1. gaseous CH2=C=CH2, name: allene: G0W0@ωB97X-D3(BJ)//ωB97X-D3(BJ) (remark: not checked against measurements) binding energy of occupied level 5 (counted from the highest, with levels of like energy grouped) 22.9 eV, binding energy of occupied level 6 (counted from the highest, with levels of like energy grouped) 25.3 eV